Within DFT (PBEsol), 3C-silicon carbide (remark: doubtful: it includes the strain energy of another functional's geometry) is found to have a total energy with respect to the P3m1 structure of 0.99 meV atom⁻¹.